Computed values

PET-OMAD-S (machine-learned potential) run on Ga4In2N2Sb3As in P1 finished: volume = 22 Å³/atom
DFT-PBEsol run on Ti2InC MAX phase, biaxially strained by +3.6% in the (10-10) plane, cell otherwise fixed (remark: doubtful: two programs disagree under PBEsol) finished: strain-induced change in total energy = 36.65 meV per atom
DFT-r2SCAN run on Co4FeRu3 in Im-3m finished: calculated band gap Eg = 0.0 eV
DFT-PBEsol run on BaSrLa4Cd2O10 in I422 (remark: doubtful) finished: direction-averaged hole mass mh (harmonic mean) = 1.182 m_0